Calculated properties

- SrPtSn (P213): r²SCAN heat of formation -0.91 eV per atom